S at the asymmetric 61.9° grain boundary (1 -5 5)/(-7 -1 1) (Σ17) in fluorite CoSi2, lowest-energy configuration from the search, coverage 3.96 nm⁻² by r²SCAN (remark: the solute changed the boundary's structure) -> shortest S–Co interatomic distance 2.21 Å, Bader charge averaged over the sulfur impurity atoms -0.93 e, average Voronoi volume per S solute atom 16.1 Å3